* monoclinic LiAc3Cr2O9 (space group C2): r2SCAN+U NN Cr–O separation 1.81 angstrom, NN Li–O separation 2.03 angstrom, NN Ac–O separation 2.70 angstrom
* Fr2MnCl6 (space group Fm-3m): r2SCAN+U+rVV10 DOS effective mass md* of the conduction band 2.2 mₑ, effective conduction band density of states (300 K) 8.4e+19 cm^-3, energy separation to the next conduction band of the same spin 0.16 eV, effective mass of a hole (m*h) 3.4 mₑ, mdh* 11 mₑ, hole effective density of states (Nv) at 300 K 8.6e+20 cm^-3